{"compound": "slab model of the orthorhombic Pca21 HfO2 (101) surface (free-standing, 10 cation layers)", "system": "bare slab, polar direction along c", "method": "r²SCAN+rVV10", "remark": "this method missed its lab check; it may have no barrier to the lower form; only metastable", "change from the bulk in the spacing between cation layers 7 and 8 (counted from the polarization's positive face) [%]": 3.1, "change from the bulk in the spacing between cation layers 8 and 9 (counted from the polarization's positive face) [%]": 7.1, "change from the bulk in the spacing between cation layers 9 and 10 (counted from the polarization's positive face) [%]": -11.9}